Calculated properties

At the transition-state theory on PBEsol with r2SCAN+rVV10's prefactor level, a lone Co adatom on stepped Cu(111) at the B step (triangular microfacet) (remark: the same calculation in r2SCAN+rVV10 missed its lab check on barriers; only a scale, as the barrier is under 3 kT) shows a Γ_hop per path on the terrace at 25 °C of 2.4e+11 s⁻¹, a Γ_hop per path on the terrace at 100 °C of 3.7e+11 s⁻¹, a Γ_hop per path on the terrace at 250 °C of 6e+11 s⁻¹ and a Γ_hop per path on the terrace at 400 °C of 7.9e+11 s⁻¹.

At the transition-state theory on RPBE with PBEsol's prefactor level, an isolated Ru adatom at the A step of stepped Rh(111) (square microfacet) (remark: the same calculation in r2SCAN+rVV10 missed its lab check on barriers; functionals disagree on its spin) shows a Γ_hop per path on the terrace at 25 °C of 1.2e+09 s⁻¹, a Γ_hop per path on the terrace at 100 °C of 6.2e+09 s⁻¹, a Γ_hop per path on the terrace at 250 °C of 4e+10 s⁻¹ and a Γ_hop per path on the terrace at 400 °C of 1.1e+11 s⁻¹.

According to transition-state theory on r2SCAN+rVV10, a single Ir adatom at an A step (with a square microfacet), with W in every second site of its edge, of Ir(111) (remark: this method missed its lab check on barriers; the added element's arrangement is assumed) has a Γ_hop per path on the terrace at 25 °C of 5500 s⁻¹, a Γ_hop per path on the terrace at 100 °C of 300000 s⁻¹, a Γ_hop per path on the terrace at 250 °C of 2.9e+07 s⁻¹ and a Γ_hop per path on the terrace at 400 °C of 3.7e+08 s⁻¹.